Calculations on Au2CuSbSe4 in No. 121 (under 1 GPa pressure) with DFT-PBEsol yield a volume of 25 Å^3/atom.

Calculations on SrNiAuCd intermetallic in No. 160 with DFT-r2SCAN (remark: without LO-TO splitting) yield a maximum zone-center phonon frequency (no LO-TO splitting) of 190 cm-1.

Calculations on KCaSb (potassium calcium antimonide) in No. 129 with PET-OMat-S (machine-learned potential) yield an elastic stiffness c44 of 6.95 GPa, a Poisson's ratio from the Hill-averaged bulk and shear moduli of 0.278, a polycrystalline longitudinal sound velocity of 3.370 km/s, a speed of sound (shear waves, polycrystal) of 1.869 km/s and an elastic-constant Debye temperature T_D of 181.9 K.

With DFT-r2SCAN, we obtain for Ti4Co3Cu intermetallic in No. 47 (remark: doubtful; without LO-TO splitting) a maximum zone-center phonon frequency (no LO-TO splitting) of 295 cm-1.

With DFT-PBEsol, we obtain for ZrPtGe in F-43m (remark: without LO-TO splitting) a maximum zone-center phonon frequency (no LO-TO splitting) of 213 cm-1.

With DFT (LDA), we obtain for Cs2RbAgF4 (cesium rubidium silver fluoride) in No. 71 a formation energy per atom of -2.4 eV atom⁻¹.

In the lab, MgSiO3 (enstatite, Pbca) at ambient pressure shows a thermal conductivity of 4.34 W/(m K) (293 K) and a thermal conductivity of 4.5 W/(m K) (298 K, average of literature measurements, mostly 20-35 C). Calculations on magnesium metasilicate in No. 155 (under 4 GPa pressure) with DFT-r2SCAN yield a lowest optical phonon frequency at Γ (imaginary shown as negative) of 243.1 cm-1, a lattice thermal conductivity at 300 K, averaged over x, y and z of 21.97 W/m-K, a lattice thermal conductivity κ_⊥ (normal to c) at 300 K of 19.77 W/m-K, a lattice thermal conductivity in the c direction at 300 K of 26.35 W/m-K and a Tr(κ_L)/3 at 300 K with zero isotopic mass variance of 22.27 W/m-K.

With DFT (LDA), we obtain for Ge2As2Te5 in P-3m1 (-0.75% uniaxial strain along [11-20]) a volume of 26 Å^3/atom.

With WC, we obtain for Cd2Zn2S3Se in No. 6 a CBM effective mass of 0.12 m₀.

Calculations on Y3ZnIn2 intermetallic in No. 123 with SG4 yield an electronic DOS in a window of about ±0.4 eV centered on the Fermi energy of 0.613 states/eV per atom.

Calculations on CaCo3ZnAl intermetallic in No. 10 with r²SCAN+rVV10 yield a calculated bandgap energy of 0.0 eV.

Calculations on Au4Li intermetallic in No. 139 with r²SCAN+D4+SOC yield a formation energy per atom of -0.2 eV atom⁻¹.

Calculations on CaAu4Ag2 intermetallic in No. 139 with DFT-HSE06 yield a volume of 20 Å^3/atom.

With DFT-HSE06, we obtain for ScAg3As2O8 in C2/m a lattice parameter along the a axis of 9.086 Å, a b lattice parameter of 5.770 Å, a unit-cell parameter c of 7.261 Å, a mass density of 5.655 g/cc, an average distance from each atom to its closest neighbor of 1.837 Å and an angle β between the conventional lattice vectors a and c of 94.25 degrees.

Calculations on Pt2CuIn intermetallic in No. 225 with DFT-PBEsol (remark: without LO-TO splitting) yield a maximum zone-center phonon frequency (no LO-TO splitting) of 184 cm-1.

With rVV10, we obtain for ZrWS2Te2 in No. 156 a volume of 25 Å^3/atom.